DFT results

AlIr (Pm-3m, #221), Fe_Ir; optB86b-vdW on r2SCAN geometries; μ(Fe): 0 μB
aluminium (Fm-3m, #225), vacancy-mediated migration of Fe, Al-site substitutional–vacancy pair, vacancy also on the Al site; r²SCAN; m_Fe at the TS: 2.73 μB; relaxation volume ΔV_rel at the transition state: -6.0 Å³; shortest Fe-Al interatomic distance at the saddle point: 2.51 Å
vanadium aluminium carbide (P63/mmc, #194), Fe_V; PBEsol on r2SCAN geometries; μ(Fe): 1.08 μB